{"compound": "clean Mo(110)", "system": "Cl atom (in Cl4Ta; bonded to Ta, and to Mo of the surface; one of 2 alike) of the adsorbed product of the step TaCl5 → TaCl4* + Cl*, coverage 0.89 per nm²", "method": "r2SCAN+rVV10", "remark": "the product may have lower forms", "Cl–Ta bond length [Å]": 2.42, "Cl(adsorbate)-Mo(surface) bond distance [Å]": 2.60, "vertical offset Δz from the highest non-H atom of the pre-adsorption surface [Å]": 2.7}
{"compound": "Y + Xe system (two neutral atoms in free space)", "system": "lowest electronic state found, head-on collision, by centre-of-mass energy", "method": "scalar-relativistic ωB97M-V", "remark": "not checked against measurements", "minimum approach distance at an energy of 1000 eV [Å]": 0.707, "minimum approach distance at an energy of 3000 eV [Å]": 0.501}
{"compound": "the gas-phase reaction SnF4(C2H4) → SnF4 + C2H4", "method": "a collision-limit estimate on ωB97M-V//PBE0-D3(BJ)", "remark": "not checked against measurements; a ligand is only loosely held; at the collision or kT/h limit", "upper limit of log10 k∞ (k∞ in s⁻¹) at 300 °C": 13.1}
{"compound": "O-site Cl dopant in amorphous InGaZnO (In/Ga/Zn = 1/1/4)", "system": "mean over sites", "method": "r2SCAN", "remark": "a learned potential made the glass; not checked against measurements; some of its traps are shallow in r2SCAN, and may ionise in a larger cell", "(+1/-1) transition level below the conduction band [eV]": -0.88}
{"compound": "amorphous In-Zn oxide (In:Zn = 1:1)", "system": "O atom (bonded to 1 In and 3 Zn; 3.22 Å from the defect) at an O vacancy (charge 0; the missing O was bonded to 1 In and 3 Zn; nearest metals Zn at 1.5 Å, Zn at 1.7 Å, Zn at 1.7 Å, Zn at 2.7 Å and In at 3.0 Å)", "method": "r2SCAN", "remark": "such values missed their lab check; a learned potential made the glass; it may ionize in a larger cell; includes a lasting rearrangement of the glass", "oxygen-17 quadrupolar coupling C_Q [MHz]": -1.61, "η (EFG)": 0.23}
{"compound": "NH2/NH-terminated amorphous Si3N4 (4.3 NH2/nm², 4.3 NH/nm²)", "system": "H2O adsorbed on a full inhibitor layer of CF3COOH (bound by CF3COOH + NH2* → C2O2F3* + NH3; 3.4 per nm²), 1.16 nm² cell", "method": "r2SCAN+rVV10", "remark": "one patch of a glass that a learned potential made; the slab has a lower form", "shortest adsorbate–surface O–H distance (O of the adsorbate, H of the surface) [Å]": 1.89, "shortest adsorbate–surface H–N distance (H of the adsorbate, N of the surface) [Å]": 2.21, "net charge of the adsorbed molecule by Bader charge analysis [e]": 0.00}
{"compound": "fluorinated (-111) facet of m-HfO2 carrying 18.3 F per square nanometre", "system": "ligand transfer F* + GeCl4 → Cl* + GeFCl3, which hands Cl to a top Hf atom (originally bonded to 5 F and 3 O), 1.31 nm² cell", "method": "r2SCAN+rVV10", "remark": "the starting site has a lower form; the surface is metastable, as it has a lower form", "interatomic Cl-Hf distance in the activated complex (bond made by the reaction) [Å]": 2.63, "interatomic Ge-F distance in the activated complex (bond made by the reaction) [Å]": 1.86, "r(Ge-Cl) at the TS, bond broken [Å]": 2.65, "r(F-Hf) at the TS, bond broken [Å]": 2.17, "lower limit of the imaginary vibrational frequency at the transition state [cm^-1]": 51}
{"compound": "Al0.75Sc0.25N (wurtzite), Y content 16.7% of cation sites", "system": "(0001) film at -2% biaxial strain, one quasi-random Al28Sc12Y8N48 cell", "method": "PBEsol", "remark": "not checked against measurements", "longitudinal wave velocity along the c axis at constant electric displacement [km s⁻¹]": 7.96}